First-principles data

PBEsol ΔSCF on r2SCAN+rVV10 geometries gives an F atom (bonded to C; one of 3 alike) of intact adsorbed CF3COOH on clean anatase TiO2(101) (surface coverage 0.86 nm⁻²) (remark: its lab check passed, but had no case like this) a binding energy E_b of the fluorine 1s level with respect to the vacuum level of the surface without adsorbates (calibrated to one measured line) of 693.58 eV.
r2SCAN+rVV10 predicts that the reaction Al-O + NH3 → Al-NH2 + H-O of one molecule with one Al-O bond in amorphous LaAlO3 (at one 1.81 Å bond picked as typical, with the attacked Al bonded to 4 O, and the leaving O to 2 Al and 2 La at angles of 94°, 97° and 158° to the bond) (remark: a learned potential made the glass; other bonds change too; the attacked bond doesn't fully break; the search may have missed a lower form) has a ΔE_ZPE for the reaction (starting from the free gas and the empty glass) of 0.12 eV.
harmonic transition-state theory on RPBE//rev-vdW-DF2 predicts that Rh(CH2CHCH2)(CO)* → Rh(CH2CHCH2)* + CO* over RhSi(011) in the MnP structure type (b < a < c), Si-terminated, carrying 15.2 Si/nm² (slab cell with a surface area of 1.58 nm²) (remark: the surface itself rearranges) has a lg(k_fwd/s⁻¹) at 200 °C of 9.6, a lg(k_fwd/s⁻¹) at 300 °C of 10.2, a lg(k_fwd/s⁻¹) at 400 °C of 10.7 and a common logarithm of the rate constant of the back reaction in s⁻¹ per site, at 300 °C and unit coverages of 13.1.
r2SCAN on HSE06 geometries gives the (O_i–Ti_Hf) defect complex in monoclinic HfO2 [No. 14] (charge +1, spin 1/2, about C1 symmetry, nucleus: Ti with 7 O at 1.88 to 2.28 Å, part of the defect, 2.96 Å from the atom with the most spin) (remark: not checked against measurements) a ⁴⁷Ti quadrupolar coupling constant of 10.7 MHz.
r2SCAN meta-GGA predicts that TaN [P-62m] (ε-phase structure, in tension along [2-1-10], other stresses relaxed) has a ΔV/V_0 at 15% tensile strain of 8.4 %, a ΔV/V_0 at 17.5% tensile strain of 10.0 %, a ΔV/V_0 at 19% tensile strain of 11.0 %, a ΔV/V_0 at 19.6% tensile strain of 11.4 %, a ΔV/V_0 at 20% tensile strain of 11.7 % and a ΔV/V_0 at 20.6% tensile strain of 12.1 %.
PBEsol on HSE06 geometries gives the Au_Si defect in 4H-SiC (4H polytype, charge -1, spin 1, on the hexagonal site of Si, about Cs symmetry, nucleus: Si with 4 C at 1.81 to 1.90 Å, 3.06 Å from the atom with the most spin, mean of 3 alike) (remark: the ground state is unsure; the isotropic part lacks core polarization) an isotropic part of the ²⁹Si hyperfine tensor of -7.09 MHz and a ²⁹Si anisotropic hyperfine parameter b (with A∥ = a + 2b) of -0.69 MHz.
DD-PBE0 on HSE06 geometries gives the (O_C–Mg_C) defect complex in diamond (C) (charge 0, spin 1, about Cs symmetry, nucleus: C with 4 C at 1.53 to 1.55 Å, 6.61 Å from the atom with the most spin) (remark: the ground state is unsure) an A_iso(¹³C) of 11.5 MHz, an anisotropic ¹³C HFC A_aniso (A∥ = A_iso + 2A_aniso) of 2.13 MHz and a N↑ − N↓ in the atom's Voronoi cell of 0.032 electrons.
HSE06 ΔSCF on r2SCAN geometries predicts that a Ga atom (neighbours O at 1.88, 1.91, 1.91 and 2.00 Å; H at 1.69 Å; nearest metal Zn at 2.91 Å; 1.69 Å from the defect) at interstitial H (charge -1; as H on metal; nearest metals Ga at 1.7 Å, In at 2.1 Å, In at 2.1 Å, In at 2.9 Å and Ga at 3.2 Å) in a-InGaZnO (In:Ga:Zn = 3:2:1) (remark: not checked against measurements; a learned potential made the glass; usually not the lowest form at this charge; without the cell's charged background, about 0.2 eV higher per unit of positive charge) has a Ga 2p XPS binding energy shift vs. the mean over Ga atoms in the defect-free film of -0.16 eV.